First-principles data

formula; symmetry; system; method; remark; result
BaPtBi₃; Pmn2₁; -; HSE06; -; calculated Eg 0.0 eV
ScV₂; I4/mmm; -; SevenNet-l3i5 (machine-learned potential); -; formation energy from the elements 0.1 eV atom⁻¹
PdCu₂; I4/mmm; neutral Cu vacancy, 27-atom host supercell; r²SCAN; -; mean density of states in a window of roughly ±0.4 eV centred on EF 0.324 states/eV per atom
Ba₂V₂O₅; P4/mmm; -; PBEsol+DMFT; -; "largest paramagnetic-state d-shell local moment at long times 1.292 μB; largest instantaneous d-shell magnetic moment 1.967 μB"
Nb₄Pt₅Sn₅; P1; Zn-on-Pt substitution (7-fold site), 1 out of 10; r2SCAN+rVV10; -; "net spin magnetization integrated over the cell 2 μB; maximum local spin moment 0.566 μB"
GeSi₁₁; P31m; neutral Li interstitial, supercell size: 36 atoms, chemical potential limit: Si-rich; LAK; doubtful: it includes the strain energy of another functional's geometry; E_f 0.8 eV
TaSi₂; P3₂12; Mg-on-Ta substitution, 1 out of 9; SevenNet-0 (machine-learned potential); -; ΔE_sub 2.1 eV
In₄PAs₂Sb(100); I-42m; film 15.4 angstroms in thickness; HISS; doubtful: it includes the strain energy of another functional's geometry; specific surface energy 1.1 J m-2